Simulation summary

At the r2SCAN+D3(BJ)-ATM+SOC level, a neutral Se vacancy (V_Se) (site 1 of 4) in Pt3 Se8 Sn1 in No. 164 (36-atom supercell, referenced to the pure elements) (remark: doubtful: it includes the strain energy of another functional's geometry) shows a formation energy of 2.1 eV.

At the HSE03 level, TiV5 in Cmmm shows a density of states within about 0.2 eV of the Fermi level of 1.313 states/eV per atom.

According to r2SCAN+SOC, a (10-10)-oriented surface of beta-Na2ThF6 (15.6 Å thick film) has an electron affinity of 1.0 eV.

According to r²SCAN, Ge6 In1 Si4 Sn5 in No. 1 (middle pair) has a shortest distance between the two In atoms of 3.945 Å.

According to GGA-PBEsol, neutral H at an interstitial site (H_i) in Al4 Co2 Cu1 Ni1 in No. 123 (32 atoms per supercell) has a density of states within about 0.4 eV of the Fermi level of 0.532 states/eV per atom, a spin polarisation near the Fermi level of -2.86 %, a net spin moment of the cell of 1.22 μB and a largest spin moment on one atom of 0.220 μB.

According to r2SCANh, Br2 K4 O1 in No. 139 has a calculated widest gap near the Fermi level of 2.087 eV and a calculated gap between filled and empty levels of 2.087 eV.

At the PET-OMat-S (machine-learned potential) level, Ag2 Ge1 S2 Se1 in No. 36 shows a bulk modulus of 49 GPa.

According to r2SCAN+D3(BJ), Sn3Ge2S5Se5 in Cm has a mean spacing of the layers of 6.076 Å.

At the HSEsol level, N7 Nb3 Ta4 in No. 187 shows a calculated gap between filled and empty levels of 0.000 eV.

According to r2SCAN+D3(BJ), As replacing S (As_S) (next to 3 W) in S2 Se2 Ta1 W1 in No. 160 (x_As = 12.5%) (remark: doubtful: the cells may differ in a second way, such as a distortion that only some of them made, so their differences needn't come from the stated change) has a density of states within about 0.4 eV of the Fermi level of 0.446 states/eV per atom.

According to HSE06, As1 Cu2 Ni1 S4 in No. 121 has a density of states within about 0.2 eV of the Fermi level of 0.392 states/eV per atom.

At the AM05 level, Pb replacing Al (Pb_Al) in Al1 N1 O2 Zn2 in No. 36 (sublattice concentration 1/6) (remark: doubtful: it includes the strain energy of another functional's geometry) shows a substitution energy of 6.0 eV.

At the HSE06 level, Br4 I2 K2 Te1 in No. 12 shows a calculated band gap of 2.6 eV.

According to r²SCAN, a neutral Pt vacancy (V_Pt) (next to 4 Fe, 6 Ni and 2 Pt) in Fe2 Ni3 Pt3 in No. 22 (32 atoms per supercell) has a mean outward shift of the defect site's first shell of neighbours of -0.055 Å and a largest shift of a host atom of 0.130 Å.

According to r²SCAN, a neutral Zn-on-Y antisite (Zn_Y) in Co1 Y2 Zn1 in No. 225 (32-atom supercell, referenced to the pure elements) (remark: doubtful: the cells may be in different spin or electronic states, so their differences needn't come from the stated change) has a formation energy of -1.6 eV.

According to HSE06, the (010) surface of Cd4HgS4Te in Cm (8.4 Å film) has a calculated smallest direct gap of 2.255 eV.